Simulation summary

VRuAs (F-43m) was studied in r2SCAN+SOC, where its computed band gap E_g equals 0.43 eV.
Within PET-OMat-S (machine-learned potential), Co4Pt2Ni2AlSi3 (Fmm2) is found to have a shear sound speed (polycrystalline) of 2.476 km/s and a Debye temperature (elastic) of 348.9 K.